Calculated properties

Q: What does optB88-vdW on rev-vdW-DF2 geometries give for an ordered monolayer of the amine C6H7N (R-NH2 → RNH2*, R = phenyl) on bare tetragonal SrTiO3(001), TiO2-ended (remark: this kind of calculation missed its lab check; at one density or more, not every molecule is bonded to the surface)?
A: The packing density with the lowest energy per molecule (out of 2.2, 3.3 and 4.95) is 2.20 molecules/nm².